According to VASP (LDA), a layer of germanium 70 nm thick, doped with 4×10¹⁹ cm⁻³ phosphorus on a substrate with 1×10¹⁶ cm⁻³ indium and heat-treated at 680 °C for 600 s has an active dopant conc. (surface) of 3.35 10¹⁹ cm⁻³.
According to VASP (PBE), 100 nm Ge:P ([P] = 1×10²⁰ cm⁻³) on Ge:Ga ([Ga] = 1×10¹⁷ cm⁻³) after a 680 °C/55 s anneal has an active dopant conc. (surface) of 6.61 10¹⁹ cm⁻³.
At the r2SCAN solubility by mass action in a pair-diffusion simulation level, 29 nm of Si with 3×10¹⁹ cm⁻³ P on 2×10¹⁷ cm⁻³ B, after 0.014 s at 1250 °C with 2 times the interstitials shows an active dopant conc. (surface) of 2.97 10¹⁹ cm⁻³.
At the r2SCAN solubility by mass action in a pair-diffusion simulation level, the junction formed by annealing 29 nm of Si containing 3×10¹⁹ cm⁻³ P over a background doping of 3×10¹⁷ cm⁻³ Ga for 0.028 s at 1250 °C shows an active dopant conc. (surface) of 2.96 10¹⁹ cm⁻³.
At the r2SCAN solubility by mass action in a pair-diffusion simulation level, 35 nm Si:As ([As] = 4×10²⁰ cm⁻³) on Si:B ([B] = 1×10¹⁷ cm⁻³) after a 1100 °C/0.3 s anneal shows an active dopant conc. (surface) of 11.9 10¹⁹ cm⁻³.
According to r2SCAN solubility by mass action in a pair-diffusion simulation, Si (top layer: 20 nm, Sb 4×10²⁰ cm⁻³, substrate: Ga 1×10¹⁸ cm⁻³, anneal: 0.16 s at 1200 °C) has an active dopant conc. (surface) of 3.71 10¹⁹ cm⁻³.
According to r2SCAN solubility by mass action in a pair-diffusion simulation, Si (top layer: 20 nm, P 7×10²⁰ cm⁻³, substrate: In 1×10¹⁸ cm⁻³, anneal: 0.005 s at 1250 °C) has an active dopant conc. (surface) of 33.4 10¹⁹ cm⁻³.
According to VASP (LDA), 30 nm of Ge with 6×10¹⁸ cm⁻³ As on 1×10¹⁷ cm⁻³ In, after 0.004 s at 700 °C has an active dopant conc. (surface) of 0.6 10¹⁹ cm⁻³.